Simulation summary

C4H4N4O8 [P-1] by r2SCAN+rVV10 => effective mass mn* for electrons 12° away from the a axis 8.5 m_e, conduction-band effective mass 10° off the ac-plane normal 13 m_e, electron effective mass in a direction tilted 4 degrees from the c axis 23 m_e
Ag10Si3S11 [P-1] by DFT (r2SCAN) => effective mass mn* for electrons 25° away from [1−10] 0.26 m_e, me* (⊥ ab) 0.32 m_e, effective mass mn* for electrons 11° away from [110] 0.35 m_e
BaSr2In2O6 [I4/mmm] by DFT (r2SCAN) => ab-plane effective electron mass 0.30 m_e, electron effective mass along [001] 0.78 m_e
AcPO4 [P21/c] by DFT (r2SCAN) => effective mass mn* for electrons 15° away from the a axis 0.39 m_e, effective electron mass in the b direction 0.43 m_e, electron effective mass at 15° from c* 0.44 m_e